Calculated properties

formula, system, theory, remark, thermochemical threshold Eth(0 K) [eV]
electron-impact cracking of ZrCl3(OAc) gas to ZrCl3⁺ + OAc + 2e⁻, -, B2GP-PLYP-D3(BJ)//ωB97X-D3(BJ), not checked against measurements, 13.20
gas-phase dissociative ionization e⁻ + Mo(cod)(CO)2 → Mo(cod)(CO) + CO⁺ + 2 e⁻, "cod: 1,5-cyclooctadiene", PBE0-D3(BJ)//ωB97X-D3(BJ), not checked against measurements, 16.05
gas-phase dissociative ionization e⁻ + MoOCl(OMe) → MoOCl + OCH3⁺ (rearranged) + 2 e⁻, -, CCSD(T)//ωB97X-D3(BJ), not checked against measurements; some of this molecule's thresholds have a large triples correction, 11.28
the gas-phase ion-pair formation e⁻ + BH2Ph → BHPh⁺ + H⁻ + e⁻, -, ωB97M-V//ωB97X-D3(BJ), not checked against measurements, 10.15
formation of the SnFCl⁺/Cl⁻ ion pair in electron collisions with free SnFCl2 molecules, -, ωB97M-V//ωB97X-D3(BJ), not checked against measurements, 8.55
gas-phase dissociative ionization e⁻ + Ge(O)Me2 → Ge(O)Me⁺ + CH3 + 2 e⁻, -, B2GP-PLYP-D3(BJ)//ωB97X-D3(BJ), not checked against measurements, 10.75
gas-phase dissociative electron attachment e⁻ + MoCp(NO) → MoCp + NO⁻, -, ωB97M-V//ωB97X-D3(BJ), not checked against measurements; a ground state's spin is unsure; spin-contaminated, 3.01
gas-phase dissociative electron attachment e⁻ + Ir(EtCp) → Ir⁻ + EtCp, -, ωB97M-V//ωB97X-D3(BJ), not checked against measurements, 1.51
the gas-phase dissociative electron attachment e⁻ + RuCp(allyl)(CO) → RuCp(allyl)⁻ + CO, -, B2GP-PLYP-D3(BJ)//ωB97X-D3(BJ), not checked against measurements, 1.66
electron-impact cracking of AlCl(OH)2 gas to AlCl(OH)⁺ + OH + 2e⁻, -, PBE0-D3(BJ)//ωB97X-D3(BJ), not checked against measurements, 12.89
gas-phase ionizing electron–TiH3 collision yielding H + TiH2⁺ + 2e with the ion in a rearranged structure, -, ωB97M-V//ωB97X-D3(BJ), not checked against measurements, 9.43
gas-phase dissociative electron attachment e⁻ + Sn(OH)(acac) → Sn(OH)⁻ + acac, acac: acetylacetonato, ωB97M-V//ωB97X-D3(BJ), not checked against measurements, 3.12
gas-phase dissociative electron attachment e⁻ + ZnMe(nPr) → ZnMe + nPr⁻, -, B2GP-PLYP-D3(BJ)//ωB97X-D3(BJ), not checked against measurements, 2.99
gas-phase dissociative electron attachment e⁻ + PtMe(cod) → Pt(cod)⁻ + CH3, "cod: 1,5-cyclooctadiene", PBE0-D3(BJ)//ωB97X-D3(BJ), not checked against measurements, 2.04
gas-phase dissociative electron attachment e⁻ + InH2(OiPr) → InH(OiPr)⁻ + H, -, CCSD(T)//ωB97X-D3(BJ), not checked against measurements, 1.02
gas-phase DEA reaction SiF2ClI + e⁻ → SiF2I + Cl⁻, -, PBE0-D3(BJ)//ωB97X-D3(BJ), not checked against measurements, 1.14
gas-phase dissociative electron attachment e⁻ + WO2Et2 → W(O)Et2⁻ (rearranged) + O, -, B2GP-PLYP-D3(BJ)//ωB97X-D3(BJ), not checked against measurements, 5.65
gas-phase dissociative ionization e⁻ + Al(OiPr)2 → Al(OiPr)⁺ + OiPr + 2 e⁻, -, PBE0-D3(BJ)//ωB97X-D3(BJ), not checked against measurements, 11.21
the gas-phase dissociative ionization e⁻ + IrOF4 → IrF4⁺ + O + 2 e⁻, -, PBE0-D3(BJ)//ωB97X-D3(BJ), not checked against measurements; a ground state's spin is unsure, 14.62
gas-phase dissociative electron attachment e⁻ + MgCl(NHMe) → Mg(NHMe)⁻ + Cl, -, r²SCAN-D4//ωB97X-D3(BJ), not checked against measurements, 3.81
reaction Ge(SiCl3)Cl3(g) + e⁻ → Ge(SiCl3)Cl2⁻(g) + Cl(g), -, ωB97M-V//ωB97X-D3(BJ), not checked against measurements, 0.10
gas-phase dissociative electron attachment e⁻ + ZrCp2Cl → ZrCpCl + Cp⁻, -, PBE0-D3(BJ)//ωB97X-D3(BJ), not checked against measurements, 2.68
electron attachment to an isolated SiH(NH2)3 molecule with dissociation into neutral SiH(NH2)2 and the NH2⁻ anion, -, r²SCAN-D4//ωB97X-D3(BJ), not checked against measurements, 3.89
gas-phase dissociative electron attachment e⁻ + InMe3(NH3) → InMe3⁻ + NH3, -, ωB97M-V//ωB97X-D3(BJ), not checked against measurements, 0.42
gas-phase dissociative ionization e⁻ + IrCp(NMe3) → Ir(NMe3) + Cp⁺ + 2 e⁻, -, ωB97M-V//ωB97X-D3(BJ), not checked against measurements, 11.77
gas-phase ion-pair formation e⁻ + n-C4H10 → nPr⁺ (rearranged) + CH3⁻ + e⁻, parent molecule: butane, B2GP-PLYP-D3(BJ)//ωB97X-D3(BJ), not checked against measurements, 10.89
process HfFCl3(g) + e⁻ → HfCl3(g) + F⁺(g) + 2e⁻, -, r²SCAN-D4//ωB97X-D3(BJ), not checked against measurements, 24.39
electron-impact cracking of Ti(NCO)4 gas to Ti(NCO)3⁺ + NCO + 2e⁻, -, ωB97M-V//ωB97X-D3(BJ), not checked against measurements, 12.33
gas-phase fragmentation of GeH3(NiPr2) into separated NiPr2⁺ (isomerized) and GeH3⁻ ions by inelastic electron scattering, -, B2GP-PLYP-D3(BJ)//ωB97X-D3(BJ), not checked against measurements, 6.53
the gas-phase dissociative ionization e⁻ + CHFClBr → CHFCl + Br⁺ + 2 e⁻, -, PBE0-D3(BJ)//ωB97X-D3(BJ), -, 14.43
the gas-phase dissociative electron attachment e⁻ + MnO3Cl → MnO3 + Cl⁻, -, CCSD(T)//ωB97X-D3(BJ), not checked against measurements; some of this molecule's thresholds have a large triples correction; spin-contaminated, -0.46
"gas-phase dissociative ionization e⁻ + Ru(C6H6)(C4H6) → Ru(C6H6)⁺ + 1,3-C4H6 + 2 e⁻", ligand: butadiene, PBE0-D3(BJ)//ωB97X-D3(BJ), not checked against measurements, 9.75